First-principles data

RPBE//rev-vdW-DF2 gives Si2H6* → SiH3SiH2* + H* on Mo(321) precovered with 6.3 I/nm² (simulation cell of 1.11 nm² in the surface plane) (remark: the layer rearranges into a higher form than its reference, and a lower one may exist; the saddle is mainly another motion than the bond's breaking) an apparent activation energy relative to the gas-phase reactant of 0.09 eV.
r2SCAN+rVV10 gives a free-standing (100) film of 6 cation layers cut from polar orthorhombic (Pca21) HfO2 (polar axis c, 1×2 cell, bare, doped with 1 Ce for Hf per 51 Å² cell, dopants in the middle layers) (remark: not checked against measurements) an average bond-vector distortion on doping, cation layer 1 from the surface, two-face average of 0.01 angstrom, an average bond-vector distortion on doping, cation layer 2 from the surface, two-face average of 0.05 angstrom and an average bond-vector distortion on doping, cation layer 3 from the surface, two-face average of 0.08 angstrom.
r2SCAN ΔSCF gives a barium-on-hafnium substitution adjacent to a sulfur-on-oxygen substitution in m-HfO2 (charge -2, on the O site with 3 Hf at 2.04 to 2.14 Å, atom: Ba with 6 O at 2.37 to 2.67 Å and 1 S at 2.87 Å, part of the defect) (remark: such values missed their lab check, which had only other elements) a ΔEB(Ba 3d) relative to Ba_Hf (q = -2) of 0.08 eV, a Ba 3d BE shift due to initial-state effects, relative to the Ba-on-Hf defect at q = -2 of 0.17 eV and a core-hole screening contribution to the Ba 3d binding-energy shift with respect to substitutional Ba_Hf with charge -2 of -0.09 eV.
HSE06 on r2SCAN+rVV10 geometries predicts that Ca and Hf co-doped wurtzite AlN (8.33% and 8.33% of cation sites, respectively) (ε = -3% (biaxial), (0001) film, Al40Ca4Hf4N48 SQS supercell, collective wurtzite-to-wurtzite inversion via the layered-hexagonal geometry) has a computed band gap (at the transition state) of 3.60 eV.
PBEsol on HSE06 geometries gives a boron-on-aluminum substitution adjacent to an yttrium-on-aluminum substitution in w-AlN (charge -1, spin 1/2, about Cs symmetry, nucleus: Al with 4 N at 1.88 to 1.92 Å and 1 B at 2.39 Å, 2.39 Å from the atom with the most spin, mean of 2 alike) (remark: the isotropic part lacks core polarization) an a_iso(²⁷Al) of 1.28 MHz and a ²⁷Al anisotropic hyperfine constant b (A∥ = a + 2b) of 7.10 MHz.
r2SCAN+rVV10 gives the reaction O-SiH2(NHtBu)* + HCOOH → O-SiH2(O2CH)* + tBuNH2 (co-reactant's ligand exchange; following O-H* + SiH2(NHtBu)2 → O-SiH2(NHtBu)* + tBuNH2; the grafted Si is bonded to one O of the surface) on (101) surface of α-cristobalite SiO2 with 4.9 Q³ silanols per nm² (periodic cell with a 1.63 nm² cross section) (remark: this method missed its lab check on barriers; a barrierless path may exist; a higher saddle may lie on the way; a lower path may exist; the saddle covers only a later part of the step) an activation energy from the adsorbed state of 0.32 eV, a ΔETS (vs. separated reactants) of -0.41 eV and an overall barrier Eb (biggest climb from any state to a downstream state, up to and including desorption) of 0.75 eV.
r2SCAN+rVV10 predicts that an O dangling bond (backed by two Al) with Cl in place of the O near the interface of amorphous Al2O3 on monolayer MoS2 (2.0 Å into the amorphous Al2O3 from interface 2) (remark: one site in one model; not checked against measurements) has a passivation reaction energy (negative if exothermic) exchanging atoms with Cl2 molecules and O2 molecules (Fermi level at mid-gap of monolayer MoS2) of -0.28 eV.
HSE06-D3(BJ)//r2SCAN+rVV10 with a CCSD(T) cluster correction gives the etch step (*N)SiF3 + HF(g) + H2O(g) → *NH + H2O(g) + SiF4(g) (HF breaking the last Si-N back bond, with H2O as the proton's relay; once the site has reacted with 2 HF; the site also has a dative bond to *NH2) on amorphous Si3N4 with 4.3 NH2 and 4.3 NH per nm² (at the Si that starts bonded to F at 1.61, F at 1.61, F at 1.63, N at 1.72 and N at 2.15 Å, whose 1.72 Å bond breaks, 1.16 nm² cell) (remark: not checked against measurements; one patch of a glass that a learned potential made; one site of one small amorphous model; the surface is metastable, as it has a lower form) a ΔE_ads of the co-adsorbed reactant pair (negative if favorable) of -1.22 eV.
B3LYP-D4/C-PCM gives the fourth transition state in the aqueous cleavage of the Ge-O bond of Ge(OH)F2-OSiH3 (a cluster model of SiGe's oxide) by HF with H3O⁺ (3 further explicit waters, etchant at 1 mol/L, its parts already together, associative path; at this point: Ge-O breaks) a Ge–O distance to the leaving group of 2.794 angstrom and an imaginary frequency (absolute value) of 56 cm⁻¹.
DFT (r2SCAN) predicts that a Zn atom (neighbours O at 1.97, 1.97, 1.99 and 2.04 Å; nearest metal Zn at 2.93 Å; 4.66 Å from the defect) at an O vacancy with one H 2.1 Å away (charge 0; as H on metal; the missing O was bonded to 4 Zn; the metals nearest to the vacant site are Zn at 1.9 Å, Zn at 2.0 Å, Zn at 2.1 Å, Zn at 2.4 Å and Zn at 2.7 Å) in amorphous In-Zn oxide (In:Zn = 1:5) (remark: a learned potential made the glass; it may ionize in a larger cell; this form is never the stable one in HSE06) has a s contribution to the local spin moment in the PAW sphere of 0.004 electrons, a p-projected spin density integrated over the atomic PAW sphere of 0.002 electrons and a l = 2 spin population in the atom's PAW augmentation sphere of 0.000 electrons.
rev-vdW-DF2//r2SCAN+rVV10 predicts that the etch step (*Si)SiCl3 + *Ge-Cl → *Si-*Ge + SiCl4(g), where the two that stay were already bonded before the step (SiCl4 leaving, with a neighbour's Cl; once the site has reacted with 2 Cl2) on Si0.5Ge0.5(100)-(2×1), with one Cl on each dimer atom (at the Si that starts bonded to Cl at 2.05, Cl at 2.05, Cl at 2.06 and Si at 2.46 Å, whose 2.46 Å bond breaks, 1.22 nm² cell) (remark: r2SCAN+rVV10 missed its lab check on desorption; includes the strain of a crowded layer; may include the relief of strain in an etched pit; one random arrangement of the alloy) has an energy of reaction to form the isolated products of -0.94 eV.
PBE0-D3(BJ)/SMD//B3LYP-D4 with no outer waters gives the aqueous equilibrium [GeF(H2O)2]⁺ + F⁻ ⇌ [GeF2(H2O)] + H2O (remark: the same calculation in ωB97M-V/SMD missed its lab check; the method's mean absolute error on like measurements is 10.0 log units) a log10 of the stability constant at 25 °C of 24.4.
r2SCAN+rVV10 predicts that the reaction Si-O + H2S → Si-SH + H-O of one molecule with one Si-O bond in P-doped silica glass (PSG, atomic P/Si = 1/8, Si32P4O74 supercell) (site selected as typical, Si–O distance 1.61 Å, first shell of 4 O for the attacked Si and 2 Si for the leaving O, Si–O–Si = 158°) (remark: barely checked against measurements; the glass is a bond-switching model; probably about 0.2 eV too low, to judge by coupled cluster on molecules) has a saddle-point energy (isolated molecule + pristine glass taken as zero) of 2.33 eV and an activation energy Ea from the lowest-energy pre-reaction state at the bond of 2.56 eV.
r2SCAN ΔSCF on r2SCAN+rVV10 geometries predicts that a surface Ti atom (bonded to 5 O, and to O of the adsorbate; 1.0 Å below the adsorbate-free surface's top heavy atom) beside the adsorbed product of the step H2O → OH* + H* (H2O dissociates at a bond to H) on clean rutile-TiO2(110) slab (at a coverage of 0.87/nm²) (remark: its calibration, in a metal, may not carry over; the product may have lower forms; less sure, as electrons probably drifted into a level that the hole pulls down; less sure for a transition metal in a compound) has a Ti 2p3/2 binding energy (referenced to the vacuum level of the adsorbate-free surface, calibrated to one measured line) of 464.05 eV.
RPBE predicts that Re ad-cluster of 4 atoms on Rh(111) (non-reacted adsorption configuration) (remark: the same calculation in r2SCAN+rVV10 missed its lab check) has an E(heaped or upright) − E(flat-lying) of 0.84 eV.
ωB97M-V//ωB97X-D3(BJ) predicts that the gas-phase formation of RuH2F3 and HF from RuHF4 and H2 by protonolysis (remark: this method missed its lab check on activation energies; a lower saddle may exist; one step's saddle wasn't found in DFT) has a H(TS) − H(separated reactants) at 298 K, quartet path, step 1 of 2 of 168.3 kJ/mol.